Calculated properties

wurtzite GeC (space group P63mc), started as wurtzite; WC (remark: doubtful: it includes the strain energy of another functional's geometry); formation energy from the elements 0.43 eV/atom
Ti4NbN5 (space group R-3m, No. 166); r2SCAN; formation energy from the elements -1.79 eV/atom
Cs3GaCl6 (space group Fm-3m); PBEsol; formation energy from the elements -1.72 eV/atom
As2Pb2O7 (space group Fd-3m, No. 227); SCAN (remark: doubtful: it includes the strain energy of another functional's geometry); formation energy from the elements -1.16 eV/atom
AlMnLa2O6 (space group P4/mmm, No. 123); PBEsol; formation energy from the elements -3.06 eV/atom
Al3PSb2 (space group I-4m2, No. 119); PET-MAD-S 1.6 (machine-learned potential); formation energy from the elements -0.35 eV/atom
TiMg2GeSe6 (space group R3, No. 146); PBE; formation energy from the elements -0.78 eV/atom
ReW3V4Zr4 (space group C2/m, No. 12); MS2 (remark: doubtful: it includes the strain energy of another functional's geometry); formation energy from the elements -0.17 eV/atom